Within r²SCAN-D4/SMD//B3LYP-D4 with no outer waters and a literature proton hydration energy, [Al(C2H4NO2)(H2O)4]2+ = [Al(C2H4NO2)(OH)(H2O)3]+ + H+ (aqueous) (ligand, in any protonation state: glycinate) (remark: the same calculation in ωB97M-V/SMD missed its lab check; the method's mean absolute error on like measurements is 4.0 log units) is found to have an acid dissociation exponent at 25 °C of 0.1.

the acid dissociation [Ba(C2H6O7P2)(H2O)7] ⇌ [Ba(C2H5O7P2)(H2O)6]⁻ + H2O + H⁺ in aqueous solution (ligand, in any protonation state: 1-hydroxyethane-1,1-diphosphonate) was studied in ωB97M-V/C-PCM//B3LYP-D4 with no outer waters and a literature proton hydration energy (remark: the same calculation in ωB97M-V/SMD missed its lab check), where its acid dissociation exponent at 25 °C equals 10.9.

the aqueous equilibrium [Pt(HSO4)(H2O)3]⁺ ⇌ [Pt(SO4)(H2O)3] + H⁺ (ligand, in any protonation state: sulfate) was studied in DLPNO-CCSD(T)/CBS//B3LYP-D4 plus ωB97M-V/SMD solvation with no outer waters and a literature proton hydration energy (remark: the same calculation in ωB97M-V/SMD missed its lab check; the method's mean absolute error on like measurements is 4.4 log units), where its acid dissociation exponent at 25 °C equals -6.6.

the aqueous equilibrium [Cr(C3H3O4)(H2O)4]²⁺ ⇌ [Cr(C3H2O4)(H2O)4]⁺ + H⁺ (ligand, in any protonation state: malonate) was studied in ωB97M-V/SMD//B3LYP-D4 with 12 explicit outer waters (remark: this method missed its lab check; the method's mean absolute error on like measurements is 1.6 log units), where its acid dissociation exponent at 25 °C equals -1.4 and its standard Gibbs energy of reaction (ΔrG°) at 25 °C equals -8.2 kJ mol⁻¹.

Within ωB97M-V/C-PCM//B3LYP-D4 with no outer waters and a literature proton hydration energy, [Cd(C2H7O7P2)(H2O)4]⁺(aq) = [Cd(C2H6O7P2)(H2O)4](aq) + H⁺(aq) (ligand, in any protonation state: 1-hydroxyethane-1,1-diphosphonate) (remark: the same calculation in ωB97M-V/SMD missed its lab check) is found to have an acid dissociation exponent at 25 °C of -6.1.

the acid dissociation [As(C4H4O6)(OH)] ⇌ [As(C4H3O6)(OH)]⁻ + H⁺ in water (ligand, in any protonation state: L-tartrate) was studied in ωB97M-V/SMD//B3LYP-D4 with no outer waters and a literature proton hydration energy (remark: this method missed its lab check; the method's mean absolute error on like measurements is 4.1 log units), where its acid dissociation exponent at 25 °C equals 1.4 and its standard Gibbs energy of reaction (ΔrG°) at 25 °C equals 8.2 kJ mol⁻¹.

[Pt(CH3N5)(OH)(H2O)2]⁺(aq) = [Pt(CH2N5)(OH)(H2O)2](aq) + H⁺(aq) (ligand, in any protonation state: 5-aminotetrazolate) was studied in PBE0-D3(BJ)/SMD//B3LYP-D4 with no outer waters and a literature proton hydration energy (remark: the same calculation in ωB97M-V/SMD missed its lab check; the method's mean absolute error on like measurements is 4.1 log units), where its acid dissociation exponent at 25 °C equals 4.7.

[Sc(H2PO4)(H2O)5]2+ = [Sc(HPO4)(H2O)5]+ + H+ (aqueous) (ligand, in any protonation state: phosphate) was studied in DLPNO-CCSD(T)/CBS//B3LYP-D4 plus ωB97M-V/SMD solvation with no outer waters and a literature proton hydration energy (remark: the same calculation in ωB97M-V/SMD missed its lab check; the method's mean absolute error on like measurements is 4.4 log units), where its acid dissociation exponent at 25 °C equals 0.9.

Within r²SCAN-D4/SMD//B3LYP-D4 with 12 explicit outer waters, the aqueous equilibrium [Ce(C2H3O2)2(H2O)6]⁺ ⇌ [Ce(C2H3O2)2(OH)(H2O)3] + 2 H2O + H⁺ (ligand, in any protonation state: acetate) (remark: the same calculation in ωB97M-V/SMD missed its lab check; the method's mean absolute error on like measurements is 2.6 log units; Ce's f orbital was held fixed, which can move it by several kJ/mol) is found to have an acid dissociation exponent at 25 °C of 8.2.

Within DLPNO-CCSD(T)/CBS//B3LYP-D4 plus ωB97M-V/SMD solvation with no outer waters and a literature proton hydration energy, [Pt(C2H4NO2)(H2O)2]⁺(aq) = [Pt(C2H4NO2)(OH)(H2O)](aq) + H⁺(aq) (ligand, in any protonation state: glycinate) (remark: the same calculation in ωB97M-V/SMD missed its lab check; the method's mean absolute error on like measurements is 4.4 log units) is found to have an acid dissociation exponent at 25 °C of 4.1.

Within LC-ωPBE-D3(BJ)/SMD//B3LYP-D4 with no outer waters and a literature proton hydration energy, the acid dissociation [Pb(C4H4O6)(H2O)] ⇌ [Pb(C4H3O6)(H2O)]⁻ + H⁺ in water (ligand, in any protonation state: L-tartrate) (remark: the same calculation in ωB97M-V/SMD missed its lab check; the method's mean absolute error on like measurements is 4.1 log units) is found to have an acid dissociation exponent at 25 °C of 10.0.

the equilibrium between [Ce(NO3)(H2O)8]³⁺ and [Ce(NO3)(OH)(H2O)6]²⁺ + H2O + H⁺ in water (ligand, in any protonation state: nitrate) was studied in ωB97M-V/SMD//B3LYP-D4 with no outer waters and a literature proton hydration energy (remark: this method missed its lab check; the method's mean absolute error on like measurements is 4.1 log units), where its acid dissociation exponent at 25 °C equals -13.8 and its standard Gibbs energy of reaction (ΔrG°) at 25 °C equals -78.7 kJ mol⁻¹.

Within ωB97M-V/SMD//B3LYP-D4 with 12 explicit outer waters, the loss of H⁺ and H2O from [Pb(C2H7NO)(H2O)3]²⁺ to give [Pb(C2H7NO)(OH)(H2O)]⁺ in aqueous solution (ligand, in any protonation state: ethanolamine) (remark: this method missed its lab check; the method's mean absolute error on like measurements is 1.6 log units; a structure keeps a stray imaginary mode) is found to have an acid dissociation exponent at 25 °C of 7.0 and a standard Gibbs energy of reaction (ΔrG°) at 25 °C of 39.8 kJ mol⁻¹.

the aqueous-phase conversion of [La(C3H2O4)(H2O)8]⁺ to [La(C3H2O4)(OH)(H2O)6] with release of H2O and H⁺ (ligand, in any protonation state: malonate) was studied in r²SCAN-D4/SMD//B3LYP-D4 with no outer waters and a literature proton hydration energy (remark: the same calculation in ωB97M-V/SMD missed its lab check; the method's mean absolute error on like measurements is 4.0 log units), where its acid dissociation exponent at 25 °C equals 11.6.

the aqueous equilibrium [Ru(C2H7NO)(H2O)4]²⁺ + H2O ⇌ [Ru(C2H7NO)(OH)(H2O)4]⁺ + H⁺ (ligand, in any protonation state: ethanolamine) was studied in DLPNO-CCSD(T)/CBS//B3LYP-D4 plus ωB97M-V/SMD solvation with no outer waters and a literature proton hydration energy (remark: the same calculation in ωB97M-V/SMD missed its lab check; the method's mean absolute error on like measurements is 4.4 log units), where its acid dissociation exponent at 25 °C equals 13.3.

Within LC-ωPBE-D3(BJ)/SMD//B3LYP-D4 with no outer waters and a literature proton hydration energy, the acid dissociation [Mn(C2O4)(H2O)4] ⇌ [Mn(C2O4)(OH)(H2O)3]⁻ + H⁺ in water (ligand, in any protonation state: oxalate) (remark: the same calculation in ωB97M-V/SMD missed its lab check; the method's mean absolute error on like measurements is 4.1 log units) is found to have an acid dissociation exponent at 25 °C of 14.1.

[Pt(C2H3O2)(H2O)3]⁺(aq) = [Pt(C2H3O2)(OH)(H2O)2](aq) + H⁺(aq) (ligand, in any protonation state: acetate) was studied in PBE0-D3(BJ)/SMD//B3LYP-D4 with 12 explicit outer waters (remark: the same calculation in ωB97M-V/SMD missed its lab check; the method's mean absolute error on like measurements is 2.2 log units), where its acid dissociation exponent at 25 °C equals 0.9.

Within ωB97M-V/SMD//B3LYP-D4 with 12 explicit outer waters, [Co(C2H4NO2)(H2O)4]2+ = [Co(C2H4NO2)(OH)(H2O)3]+ + H+ (aqueous) (ligand, in any protonation state: glycinate) (remark: this method missed its lab check; the method's mean absolute error on like measurements is 1.6 log units) is found to have an acid dissociation exponent at 25 °C of 7.4 and a standard Gibbs energy of reaction (ΔrG°) at 25 °C of 42.3 kJ mol⁻¹.

the aqueous equilibrium [Ru(C2H3N3)2(H2O)4]³⁺ ⇌ [Ru(C2H3N3)2(OH)(H2O)3]²⁺ + H⁺ (ligand, in any protonation state: 1,2,4-triazole) was studied in PBE0-D3(BJ)/SMD//B3LYP-D4 with no outer waters and a literature proton hydration energy (remark: the same calculation in ωB97M-V/SMD missed its lab check; the method's mean absolute error on like measurements is 4.1 log units), where its acid dissociation exponent at 25 °C equals -3.2.

[Cr(C6H5O2)(H2O)4]2+ = [Cr(C6H4O2)(H2O)4]+ + H+ (aqueous) (ligand, in any protonation state: catecholate) was studied in PBE0-D3(BJ)/SMD//B3LYP-D4 with 12 explicit outer waters (remark: the same calculation in ωB97M-V/SMD missed its lab check; the method's mean absolute error on like measurements is 2.2 log units), where its acid dissociation exponent at 25 °C equals -0.5.

the loss of H⁺ and 2 H2O from [Ba(C3H2O4)(H2O)8] to form [Ba(C3H2O4)(OH)(H2O)5]⁻ in water (ligand, in any protonation state: malonate) was studied in ωB97M-V/C-PCM//B3LYP-D4 with no outer waters and a literature proton hydration energy (remark: the same calculation in ωB97M-V/SMD missed its lab check), where its acid dissociation exponent at 25 °C equals 19.2.

Within ωB97M-V/SMD//B3LYP-D4 with 12 explicit outer waters plus a DLPNO-CCSD(T) correction found without them, the loss of H⁺ and H2O from [Zr(C2H5NO2)(OH)2(H2O)4]²⁺ to give [Zr(C2H4NO2)(OH)2(H2O)3]⁺ in aqueous solution (ligand, in any protonation state: glycinate) (remark: the same calculation in ωB97M-V/SMD missed its lab check; the method's mean absolute error on like measurements is 1.9 log units) is found to have an acid dissociation exponent at 25 °C of -0.9.

Within r²SCAN-D4/SMD//B3LYP-D4 with 12 explicit outer waters, the acid dissociation [Cd(C6H4O2)(H2O)3] ⇌ [Cd(C6H4O2)(OH)(H2O)2]⁻ + H⁺ in water (ligand, in any protonation state: catecholate) (remark: the same calculation in ωB97M-V/SMD missed its lab check; the method's mean absolute error on like measurements is 2.6 log units) is found to have an acid dissociation exponent at 25 °C of 8.8.

Within r²SCAN-D4/SMD//B3LYP-D4 with no outer waters and a literature proton hydration energy, the acid dissociation [B(C3H3O4)(OH)2(H2O)] ⇌ [B(C3H2O4)(OH)2]⁻ + H2O + H⁺ in aqueous solution (ligand, in any protonation state: malonate) (remark: the same calculation in ωB97M-V/SMD missed its lab check; the method's mean absolute error on like measurements is 4.0 log units) is found to have an acid dissociation exponent at 25 °C of -5.4.